DFT results

Crystal  Symmetry  Theory  Remark  Result
SrCa3Ni4(SO4)8  C2  HSEsol  the magnetic order is undecided  largest atomic moment 1.73 μB; magnetisation 0.00 T; lead of parallel spins over the best other order -2 meV per magnetic atom
Gd3RuO7  Cmc21  DFT (r2SCAN)  the magnetic order is undecided  largest atomic moment 6.87 μB; magnetisation 0.56 T; lead of parallel spins over the best other order -12 meV per magnetic atom
NaBa$_{3}$In  Cmcm, No. 63  r²SCAN+rVV10  -  largest atomic moment 0.17 μB; magnetisation 0.00 T; size of the spin polarisation at Fermi level 0.00 %; lead of parallel spins over the best other order -18 meV per magnetic atom
Y2IrO6  P212121  DFT (r2SCAN)  -  largest atomic moment 1.11 μB; magnetisation 0.00 T; lead of parallel spins over the best other order -25 meV per magnetic atom
LaVSb$_{3}$  Pbcm, No. 57  r²SCAN+rVV10  -  largest atomic moment 2.05 μB; magnetisation 0.00 T; size of the spin polarisation at Fermi level 0.00 %; lead of parallel spins over the best other order -72 meV per magnetic atom
GdWO4Cl  C2/m  DFT (r2SCAN)  the magnetic order is undecided  largest atomic moment 6.88 μB; magnetisation 0.00 T; lead of parallel spins over the best other order 0.0 meV per magnetic atom
NaV$_{3}$O$_{7}$  C2, No. 5  DFT (r2SCAN)  -  largest atomic moment 1.35 μB; magnetisation 0.17 T; lead of parallel spins over the best other order 3 meV per magnetic atom
Fe$_{5}$Ni$_{7}$  P4/mmm, No. 123  r²SCAN+rVV10  -  largest atomic moment 3.12 μB; magnetisation 1.72 T; size of the spin polarisation at Fermi level 47 %; lead of parallel spins over the best other order 46 meV per magnetic atom
Sr$_{6}$BiO$_{8}$  Fm-3m, No. 225  DFT (r2SCAN)  the magnetic order is undecided  largest atomic moment 0.08 μB; magnetisation 0.03 T; size of the spin polarisation at Fermi level 49 %
WSi$_{15}$N$_{32}$  R-3, No. 148  DFT (r2SCAN)  the magnetic order is undecided  largest atomic moment 0.89 μB; magnetisation 0.06 T; lead of parallel spins over the best other order 0.0 meV per magnetic atom
ZrCrMn  Pm, No. 6  DFT (r2SCAN)  -  largest atomic moment 3.24 μB; magnetisation 0.00 T; size of the spin polarisation at Fermi level 23 %
MnFeGa$_{2}$  Pmmm, No. 47  DFT (r2SCAN)  -  largest atomic moment 3.37 μB; magnetisation 0.00 T; size of the spin polarisation at Fermi level 0.00 %; lead of parallel spins over the best other order -73 meV per magnetic atom
LiCa$_{7}$Zr$_{8}$(BO$_{3}$)$_{16}$  P1, No. 1  PBE0  the magnetic order is undecided  largest atomic moment 0.47 μB; magnetisation 0.01 T
FeCoP  Pnma  DFT (r2SCAN)  -  largest atomic moment 2.15 μB; magnetisation 0.78 T; size of the spin polarisation at Fermi level 42 %; lead of parallel spins over the best other order 32 meV per magnetic atom
Zr$_{2}$Rh$_{3}$Pd$_{3}$  Pmmm, No. 47  DFT (r2SCAN)  the magnetic order is undecided  largest atomic moment 0.33 μB; magnetisation 0.10 T; size of the spin polarisation at Fermi level 9 %; lead of parallel spins over the best other order 4 meV per magnetic atom
CeSbSe  P4/nmm, No. 129  r²SCAN+rVV10  the magnetic order is undecided  largest atomic moment 0.97 μB; magnetisation 0.14 T; size of the spin polarisation at Fermi level 59 %
Ba16MoGe16Si15  R3  DFT (r2SCAN)  -  largest atomic moment 1.33 μB; magnetisation 0.00 T; lead of parallel spins over the best other order -5 meV per magnetic atom
EuGd$_{2}$BeO$_{5}$  Pnma, No. 62  DFT (r2SCAN)  the magnetic order is undecided  largest atomic moment 6.83 μB; magnetisation 0.76 T; lead of parallel spins over the best other order -17 meV per magnetic atom
Lu7Y8RuO16(O2)8  Cm  DFT (r2SCAN)  the magnetic order is undecided  largest atomic moment 3.16 μB; magnetisation 0.10 T; lead of parallel spins over the best other order 0.0 meV per magnetic atom
Lu$_{12}$Ta$_{3}$TcO$_{28}$  C2, No. 5  DFT (r2SCAN)  the magnetic order is undecided  largest atomic moment 1.03 μB; magnetisation 0.04 T; lead of parallel spins over the best other order 0.0 meV per magnetic atom
Ca$_{8}$Mo$_{15}$O$_{32}$Se  P1, No. 1  r²SCAN+U  -  largest atomic moment 1.76 μB; magnetisation 0.03 T
Tl$_{2}$Ba$_{2}$CaCu$_{2}$O$_{8}$  I4/mmm, No. 139  DFT (r2SCAN)  -  largest atomic moment 0.43 μB; magnetisation 0.00 T; size of the spin polarisation at Fermi level 0.00 %; lead of parallel spins over the best other order -37 meV per magnetic atom
L12 CrPd$_{3}$  -  DFT (r2SCAN)  -  largest atomic moment 3.43 μB; magnetisation 0.00 T; size of the spin polarisation at Fermi level 0.00 %; lead of parallel spins over the best other order -141 meV per magnetic atom
Cr$_{7}$(PO$_{4}$)$_{6}$  P-1, No. 2  r²SCANh  -  largest atomic moment 3.13 μB; magnetisation 0.00 T; lead of parallel spins over the best other order -21 meV per magnetic atom